Formula	Space group	System	Theory	Average volume per atom [Å³ per atom]
VPbO$_2$	R-3m	-	DFT-PBEsol	14
Rh$_3$NiAl$_6$	Amm2	-	DFT-r2SCAN	13
hexagonal Co2Ge	P63/mmc	-	DFT-r2SCAN	11
OsO3	P6/mmm	-	DFT-HSE06	10
Ba$_6$SnO$_8$	Fm-3m	-	DFT-PBEsol	21
Zr$_2$Ti$_2$Zn	Cmmm	-	DFT-PBEsol	18
IrPd$_2$	I4/mmm	at p = 8 GPa	DFT-r2SCAN	14
Ta$_2$CoZn	P4/mmm	-	r2SCAN+rVV10	15